Computed values

Task: estimate the DFT-r2SCAN result for ordered Hf0.8Ti0.2C (#166).
Answer: G 191 GPa and Young's modulus of elasticity 455 GPa

Q: What does DFT-r2SCAN give for Sr3Co(CN)3 (#176)?
A: The G is 28 GPa and the Young's modulus of elasticity is 73 GPa.